- a-InGaZnO4 (low density, 4.75 g/cc), O atom (neighbours In at 2.14 Å (which has 5 O), Zn at 2.16 Å (4 O), In at 2.23 Å (5 O), In at 2.28 Å (5 O); 2.33 Å from the defect) at interstitial H (charge 0; as H on metal; nearest metals Zn at 1.7 Å, In at 2.6 Å, In at 2.8 Å, In at 3.0 Å and Ga at 3.2 Å): HSE06 on r2SCAN geometries (remark: a learned potential made the glass; the structure isn't a minimum in HSE06; this form is never the stable one in HSE06) atomic s spin population ρs in the PAW sphere 0.004 electrons, on-site p spin magnetisation within the PAW radius 0.074 electrons